Computed values

NiSnO2Cl2, sheet, +1.5% uniaxial strain along a shortest lattice vector by LDA -> total magnetic moment per atom 0.33 μB per atom
monoclinic ZnSiSe3 (space group Cm, monoclinic), under 1.5 GPa pressure by rVV10 -> hole conductivity effective mass (directional harmonic mean) 0.492 m_e
tetragonal Sc5GaN6 (space group P4/mmm, tetragonal), (001) plane strained biaxially by -2% by PBEsol -> V/N 10.7 Å3/atom
orthorhombic VCr3C4 (space group Pmmm, orthorhombic) by PBE -> V/N 8.6 Å3/atom